Computed values

Q: What does LDA give for a 2D sheet of HfSSe?
A: The electron affinity (EA) is 5.32 eV.

Q: What does PBE give for NbWO4 (space group P21/c) (at 4 GPa)?
A: The cell parameter a is 4.999 Å, the b is 5.043 Å, the c lattice constant is 5.032 Å, the ρ is 8.921 g/cm3 and the average nearest-neighbor distance is 2.027 Å.